Compound & Symmetry & Method & B$_0$ [GPa] & experiment \\
\hline
LuTaO$_4$ & Pnc2 & SevenNet-l3i5 (machine-learned potential) & 130 & - \\
CsNbSe3 & Pm-3m & SevenNet-0 (machine-learned potential) & 57 & - \\
Ag2CoAl & P3m1 & PET-OMat-S (machine-learned potential) & 104 & - \\
WMoRuB$_2$ & Cmmm & SevenNet-l3i5 (machine-learned potential) & 341 & - \\
4H-SnS$_2$ & P6$_3$mc & PBE+D3(BJ) & 36 & SnS2 (berndtite, P-3m1): bulk modulus = 29 GPa (single crystal, linear P-V fit to 5 GPa, static compression) \\
InGa$_3$N$_3$As & Cm & PET-OMat-S (machine-learned potential) & 106 & - \\
Ga$_2$AlP$_3$ & I$\bar{4}$m2 & DFT (PBEsol) & 86 & - \\
Pb3Sn3STe5 & Pmmm & PET-OMAD-S (machine-learned potential) & 43 & - \\
B2 LaZn & - & DFT (PBE) & 47 & - \\
SnGe$_9$ & Imm2 & PET-OMAD-S (machine-learned potential) & 59 & - \\
zincblende SiGe & - & RPBE & 70 & - \\
BaPaO3 & Pm-3m & DFT (PBEsol) & 122 & - \\
ZrGeSi$_2$O$_8$ & Pm & PET-OMAD-S (machine-learned potential) & 246 & - \\
SnBi & Fm-3m & DFT-LDA & 58 & - \\
Pb$_2$SnTi$_3$O$_9$ & P$\bar{3}$m1 & DFT (PBEsol) & 191 & - \\
half-Heusler ScNiSb & - & r2SCAN meta-GGA & 112 & - \\